Computed values

Within rev-vdW-DF2, the reaction chd* → cyclo[CH2CHCHCHCHCH]* + H* on Al/Ru-terminated RuAl(110) (chd: 1,3-cyclohexadiene) (remark: not checked against measurements) is found to have a reaction energy (each species adsorbed separately) of -0.49 eV.

Within rev-vdW-DF2, the reaction SiI3N(CH3)2* → N(CH3)2* + SiI3* on Mo/Si-terminated tetragonal MoSi2(110) (remark: not checked against measurements) is found to have a reaction energy (each species adsorbed separately) of -0.35 eV.

the dissociation of adsorbed Al(CH3)2Cl into adsorbed Al(CH3)Cl and CH3 on the Al-terminated Ni2Al3(10-11) surface was studied in RPBE//rev-vdW-DF2 (remark: this method puts whole depositions too far uphill), where its reaction energy (each species adsorbed separately) equals -0.36 eV.

CCHCH2CCCHCHC* dissociation into CCH2CHC* and CCHCHC* on O-precovered Rh(211) (5.6 O/nm²) (slab cell with a surface area of 1.07 nm²) was studied in rev-vdW-DF2 (remark: not checked against measurements; the surface itself rearranges; the layer rearranges into a higher form than its reference, and a lower one may exist; the search may have missed a lower arrangement of the layer), where its reaction energy (each species adsorbed separately) equals -0.08 eV.

Within optB88-vdW//rev-vdW-DF2, the reaction Mo(PF3)6* → Mo(PF3)5* + PF3* on Mo(110) precovered with 6.8 O per nm² (1.75 nm² cell) (remark: this method puts whole depositions too far uphill; a bond is so stretched that an adsorbate may be little more than its pieces) is found to have a reaction energy (each species adsorbed separately) of -0.55 eV.

Within rev-vdW-DF2, CH3C(CH)NH2(ads) → CH3C(C)NH2(ads) + H(ads) on the Pt(111) surface (remark: not checked against measurements) is found to have a reaction energy (each species adsorbed separately) of -0.36 eV.

Within RPBE//rev-vdW-DF2, the elementary step AlBrI3* → AlBrI2* + I* on D0₂₃-type ZrAl3(110) with Al termination (remark: this method puts whole depositions too far uphill) is found to have a reaction energy (each species adsorbed separately) of -1.18 eV.

the reaction Hf(CH3O)(MeCp)2(NH)* → Hf(CH3O)(MeCp)2N* + H* on Hf/N-terminated HfN(100) was studied in optB88-vdW//rev-vdW-DF2 (remark: this method puts whole depositions too far uphill), where its reaction energy (each species adsorbed separately) equals -0.30 eV.

*Al(CH3)Cl2 → *Al(CH3)Cl + *Cl on NiAl(100) (Al-terminated) was studied in rev-vdW-DF2 (remark: this method puts whole depositions too far uphill), where its reaction energy (each species adsorbed separately) equals 0.03 eV.

Within r2SCAN+rVV10, the ligand transfer F* + HCl → Cl* + HF, which hands Cl to a top Al atom (originally bonded to 5 F) on (01-12) surface of α-AlF3 at its pentacoordinate site (1.92 nm² slab cell) (remark: not checked against measurements; the ligand ends on another atom) is found to have a reaction energy (from the separated reactants to the separated products) of 0.35 eV.

the surface reaction cyclo[CCH2CH2CHCHCHCH2CH](ads) → cyclo[CCH2CH2CCHCH2CHCH](ads) + H(ads) on Ir(100) was studied in optB88-vdW//rev-vdW-DF2 (remark: not checked against measurements), where its reaction energy (each species adsorbed separately) equals -0.13 eV.

Within r2SCAN+rVV10, the reaction PHC(CH3)3* → PH2* + CH2C(CH3)2(g) (β-hydride elimination; the group's β H atom goes to the P atom that bore the alkyl) at the two atoms of one dimer (Ge-PHC(CH3)3 and Ge-H) on H/Ge(001)-(2×1), H-covered everywhere but the reaction site (in-plane supercell area 2.56 nm²) (remark: not checked against measurements) is found to have a reaction energy (to the separated products) of 1.24 eV, a reaction energy (to the adsorbed products, before desorption) of 1.05 eV and a desorption energy of the gaseous product of 0.20 eV.